First-principles data

We ran MS0 on Cs3TaS2Se2 (space group Fmm2) and found that its ΔE$_{f}$ is -1.33 eV atom⁻¹. When Ga$_{2}$Al$_{2}$SbP$_{3}$ (space group Pm) is calculated with DFT-PBEsol, the ΔE$_{f}$ is -0.34 eV atom⁻¹. We ran WC on BaSr (space group P$\bar{3}$m1) (remark: doubtful: it includes the strain energy of another functional's geometry) and found that its ΔE$_{f}$ is 0.03 eV atom⁻¹. When Ti$_{3}$Ir$_{2}$In$_{3}$ (space group P$\bar{6}$2m) is calculated with DFT-HSE06 (remark: doubtful: it includes the strain energy of another functional's geometry), the ΔE$_{f}$ is -0.65 eV atom⁻¹.